First-principles data

crystal  case  method  remark  preferred charge state for a Fermi level at the valence band top of amorphous Si$_{3}$N$_{4}$ [e]  stable defect charge for the Fermi level at the bottom of the conduction band of amorphous Si$_{3}$N$_{4}$ [e]
substitutional P at a Si dangling-bond site back-bonded to three N atoms near the SiO$_{2}$/Si$_{3}$N$_{4}$ interface  6.8 Å into the a-Si$_{3}$N$_{4}$ from interface 1  r²SCAN  one site in one model; shallow levels aren't counted  2  -2